Calculated properties

Task: estimate the PBEsol result for (Ba, F) co-doped rutile TiO2 with 1 Ba replacing Ti and 2 F replacing O in 16 formula units (lowest arrangement found, stress-free, space group P1, the ideal rutile cell's axes a ≤ b, single domain at 0 K and fixed strain) (remark: the same calculation in r2SCAN+rVV10 missed its lab check; the rutile cell is partly reconstructed; the rutile cell can't hold a distortion that may lower it; the cell is polar, so this may be a frozen ferroelectric's response; undoped rutile TiO2 comes out much too soft).
Answer: minimum eigenvalue of the total (electronic + ionic) dielectric tensor 56.8, intermediate principal component of the diagonalized static dielectric tensor 83.4 and highest principal value of the static permittivity tensor 196